Simulation summary

When tetragonal Sr$_2$Ag$_2$CoO$_2$S$_2$ (I4/mmm, tetragonal) is calculated with r2SCAN, the atomic volume is 17.1 Å³/atom.

When monoclinic LaAlSeS (Pm, monoclinic) (+0.8% (001) biaxial strain) is calculated with PET-OMAD-S (machine-learned potential), the atomic volume is 23.4 Å³/atom.

We ran r2SCAN on tetragonal EuTi$_2$Ir$_2$ (I4/mmm, tetragonal) (with the lattice vectors of CaTi$_2$Ir$_2$) and found that its theoretical electronic band gap is 0.00 eV.

We ran LDA (VWN) on Fr4AuBr3 (Cmmm) and found that its theoretical electronic band gap is 2.97 eV.

We ran HSEsol on rutile vanadium dioxide (P4$_2$/mnm, tetragonal) and found that its magnetic moment is 0.33 Bohr magnetons per atom.

We ran HSE06 on Ni2AgGa (I4/mmm) and found that its mean density of states in a window of roughly ±0.2 eV centred on E$_F$ is 0.244 states/eV per atom and its average Fermi velocity is 9.783 10⁵ m/s.

When monoclinic HfSn$_3$S$_6$Se$_2$ (C2/m, monoclinic) is calculated with r2SCAN, the theoretical electronic band gap is 0.70 eV.

When YTiB4 (P6/mmm) (on the lattice of YZrB4) is calculated with r2SCAN, the out-of-plane (c-axis) ρλ product is 15.03 10⁻¹⁶ Ω m².

We ran SevenNet-l3i5 (machine-learned potential) on tetragonal sodium zinc arsenate (I$\bar{4}$, tetragonal) (uniaxial strain ∥ [100]: -2%) and found that its strain energy per atom is 0.703 meV per atom and its uniaxial stress (+ tensile, − compressive) is -0.725 GPa.

When tetragonal niobium tetrafluoride (I4/mmm, tetragonal) (uniaxial strain ∥ [100]: +2%) is calculated with r2SCAN+rVV10, the lowest ω$_{opt}$(Γ) (< 0 if imaginary) is 50.78 cm^-1.

When Ag2CdGeSeS3 (Cm, #8) is calculated with r2SCAN, the ρ$_{calc}$ is 5.028 g/cm³, the mean nearest-neighbour distance is 2.368 angstrom, the a is 8.085 angstrom, the lattice constant b is 7.960 angstrom, the unit-cell edge length c is 7.131 angstrom and the β angle of the conventional unit cell is 124.0 °.

When orthorhombic Sc$_3$TiGa$_2$Co$_6$ (Immm, orthorhombic) is calculated with PET-OMat-S (machine-learned potential), the v$_t$ (polycrystal) is 3.037 km s⁻¹ and the Debye temperature derived from elastic moduli is 423.3 K.

When trigonal Mg$_2$Hg$_2$Se$_3$Te (P3m1, trigonal) is calculated with r2SCAN, the ρ$_{calc}$ is 5.707 g/cm³, the mean nearest-neighbour distance is 2.636 angstrom, the a is 4.383 angstrom, the unit-cell edge length c is 14.24 angstrom and the Mg-site bond length averaged over the 4 nearest neighbours is 2.660 angstrom.

We ran r2SCAN+D4 on tetragonal Fr$_2$AgSbBr$_2$Cl$_4$ (I4/mmm, tetragonal) and found that its atomic volume is 32.3 Å³/atom.

We ran MS-PBEl on Cu2CdVS2Se2 (Fmm2) and found that its mean density of states in a window of roughly ±0.2 eV centred on E$_F$ is 0.354 states/eV per atom, its near-E$_F$ spin polarization is 95.56 % and its maximum site-projected spin moment is 1.446 μB.

We ran vdW-DF3-opt2 on RbZnInBr6 (P312) and found that its theoretical min. direct gap is 2.557 eV.